Simulation summary

| Crystal | System | Method | dav(Ni–N_ring) [Å] | Average Ni–O distance to the coordinated water molecules [Å] | Number of hydrogen bonds donated to outer-sphere water molecules | H-bond count with outer waters (solute as acceptor) |
|---|---|---|---|---|---|---|
| Ni(CH₂N₅)(H₂O)₅⁺ (aq) | octahedral, triplet, ligand bound by 1 ring N; ligand, in any protonation state: 5-aminotetrazolate | B3LYP-D4/C-PCM with 12 explicit outer waters | 2.058 | 2.122 | 10 | 7 |